Formula  Symmetry  System  Method  Remark  Result
Li$_2$ZnSiO$_4$  #12  -  rigid-ion Morse (force field)  -  bulk modulus 154 GPa
In$_2$GaN$_3$  #156  at the lattice parameters of In$_2$AlN$_3$  r2SCAN  -  harmonic mean of the directional hole effective masses 0.205 m_0
Rb2MgCl2Br2  I4/mmm  -  HSE06  -  calculated band gap 5.69 eV
Gd$_2$CN$_2$O$_2$  #164  (0001) biaxial strain, ε = -0.8%  SevenNet-l3i5 (machine-learned potential)  -  volume per atom 14.7 Å³/atom
CsSrSb  #194  -  PBEsol  -  volume per atom 37.6 Å³/atom
Ga$_2$B$_3$N$_3$P$_2$  #119  at a pressure of 9 GPa  TM  -  volume per atom 9.5 Å³/atom
Si$_3$C$_2$Sn  #156  +1.5% biaxial strain parallel to (0001), zero out-of-plane strain  LDA  -  calculated band gap 0.00 eV
InGa$_3$Al$_3$Sb$_7$  #160  -  PET-OMat-S+D3(BJ) (machine-learned potential)  -  ΔE$_f$ -0.06 eV atom⁻¹
CSe$_2$  #136  -  evGW0@r²SCAN  -  calculated direct band gap 4.627 eV
Rh$_8$Cu  #139  -  SevenNet-l3i5 (machine-learned potential)  -  volume per atom 14.0 Å³/atom
MgLa2ZrO6  R-3  +1.5% biaxial strain in the (0001) plane, other dimensions held  GAM  doubtful  electron band mass 8.94 m_0
BeAs$_2$  #15  +1.6% biaxial strain parallel to (001), zero out-of-plane strain  TPSSh  -  calculated band gap 0.96 eV
MgTi$_3$Ru$_4$  #166  (0001) biaxial strain, ε = +2%  PBEsol  -  near-Fermi-level density of states (DOS, window half-width ≈ 0.2 eV) 0.628 states/eV per atom; strain energy 10.42 meV per atom; mean biaxial stress (tension positive) 5.932 GPa
VPd$_2$Au  #166  -  MS-B86bl  doubtful: it includes the strain energy of another functional's geometry  ΔE$_f$ -0.18 eV atom⁻¹
SrCa$_3$Ir$_2$Ag$_2$N$_2$  #69  -  r2SCAN  -  lattice parameter along the a axis 7.538 Å; b lattice parameter 10.20 Å; cell parameter along the c axis 10.41 Å; D$_{calc}$ 6.934 g cm⁻³; mean nearest-neighbour distance 2.419 Å
Sc4AgNi2Zn  R-3m  -  PET-OMat-S (machine-learned potential)  -  elastic tensor component C$_{44}$ 26.27 GPa; polycrystalline Poisson's ratio ν (Hill average) 0.355; speed of sound (longitudinal, polycrystalline) 4.777 km/s; transverse elastic wave velocity in the polycrystal 2.263 km/s; θ$_D$ from elastic constants 291.1 K
Co$_4$FePtNi$_{12}$  #2  -  PBEsol  -  longest Ni–neighbour distance in the first coordination sphere 2.579 Å
CuPbF$_6$  #147  -  PBEsol  doubtful  ΔE$_f$ -1.73 eV atom⁻¹
CuAl2O4  Fd-3m  +1% uniaxial strain along [111], other dimensions held  PBEsol+DMFT  -  calculated band gap 4.68 eV
PdAgGa2  P4/mmm  -  r2SCAN  -  volume per atom 15.7 Å³/atom
Pu$_4$As$_3$P  #221  (001) biaxial strain, ε = +1%  optB86b-vdW+SOC  -  near-Fermi-level density of states (DOS, window half-width ≈ 0.2 eV) 3.208 states/eV per atom; largest local spin magnetic moment μ$_{spin}$ 4.483 μB; maximum magnitude of the site-projected orbital moment 2.937 μB
GaCoF$_6$  #148  -  WC  -  spin polarization ratio near the Fermi energy -99.99 %; largest local spin magnetic moment μ$_{spin}$ 3.075 μB
C$_{16}$H$_{24}$Cl$_2$N$_2$O$_4$  #2  (001) biaxial strain, ε = -2%  HSE06+D3  -  calculated band gap 2.59 eV
BaMg$_2$LaNi  #123  -  BEEF-vdW  -  ΔE$_f$ -0.13 eV atom⁻¹